Simulation summary

Compound, Symmetry, System, Functional, Remark, Result
rock-salt SnAs, Fm-3m, -, DFT-PBE, doubtful, density of states within about 0.2 eV of the Fermi level 0.332 states/eV per atom
Al₂Si, P3̄m1, -, DFT-r2SCAN, -, density of states within about 0.2 eV of the Fermi level 0.373 states/eV per atom; mean Fermi velocity 14.32 10⁵ m/s
δ-H₂Ti, -, "(1 1 1) face, 7.7 Å film", PW91, -, density of states within about 0.2 eV of the Fermi level 0.765 states/eV per atom
Ag2InSn, P21/m, "(010) surface, 7.4 Å film", DFT-PBEsol, -, density of states within about 0.2 eV of the Fermi level 0.406 states/eV per atom
Cu₂Ni, Immm, "(0 1 0) face, 3.5 Å film", vdW-DF-cx, -, density of states within about 0.2 eV of the Fermi level 0.956 states/eV per atom
rutile-type MoO₂, -, "(0 0 1) face, 4.0 Å film", DFT-PBEsol, -, density of states within about 0.2 eV of the Fermi level 0.283 states/eV per atom
CNZr₂, R3̄m, "(101̄0) face, 5.7 Å film", DFT-PBEsol, -, density of states within about 0.2 eV of the Fermi level 0.602 states/eV per atom
L10 NiFe, P4/mmm, "(110) surface, 14.0 Å film", WC, -, density of states within about 0.2 eV of the Fermi level 0.810 states/eV per atom; spin polarisation near the Fermi level -47.10 %; largest spin moment on one atom 2.901 μB
Al₅Cu, Cmmm, "(1 0 0) face, 5.9 Å film", DFT-PBEsol, -, density of states within about 0.2 eV of the Fermi level 0.432 states/eV per atom
NZr, -, "(101̄0)-oriented film, about 8 Å thick, with Ti for the outermost Zr", DFT-PBEsol, -, density of states within about 0.2 eV of the Fermi level 0.373 states/eV per atom
AuCdSn₈, C222, "(0 1 0) face, 11.8 Å film", DFT-PBEsol, doubtful, density of states within about 0.2 eV of the Fermi level 0.422 states/eV per atom
monoclinic CuF2, P21/c, "(001) surface, 4.7 Å film", DFT-r2SCAN, -, density of states within about 0.2 eV of the Fermi level 0.908 states/eV per atom
L12 Ga₃Lu, -, "(1 1 1) face, 9.6 Å film", WC, doubtful, density of states within about 0.2 eV of the Fermi level 0.435 states/eV per atom
TiMo2RuN2, Imm2, -, r2SCAN+rVV10, -, density of states within about 0.2 eV of the Fermi level 0.489 states/eV per atom
MnO, -, "(001)-oriented film, about 11 Å thick", DFT (LDA), not the ground state, density of states within about 0.2 eV of the Fermi level 0.469 states/eV per atom; spin polarisation near the Fermi level 32.28 %; largest spin moment on one atom 4.014 μB
Ge₄TiV, F222, "(1 1 0) face, 6.5 Å film", DFT (LDA), -, density of states within about 0.2 eV of the Fermi level 0.670 states/eV per atom